zinc-blende GeSi (F-43m), ruthenium on the silicon site (Ru_{Si}); DD-RSH-CAM; nearest-neighbour Ru–Ge distance, charge state 0: 2.36 Å; off-centre displacement of the Ru atom at charge 0: 0.08 Å; nearest-neighbour Ru–Ge distance, charge state -1: 2.35 Å; off-centre displacement of the Ru atom at charge -1: 0.09 Å
a-InGaZnO4 (low density, 5.24 g/cc), O atom (bonded to 4 In; 3.67 Å from the defect) at interstitial H (charge +1; as a hydroxyl; nearest metals Zn at 2.4 Å, Zn at 2.4 Å, In at 2.7 Å, In at 2.7 Å and In at 2.7 Å); r²SCAN (remark: such values missed their lab check; a learned potential made the glass); ¹⁷O quadrupolar coupling constant C_Q: -1.07 MHz; quadrupole asymmetry parameter η: 0.88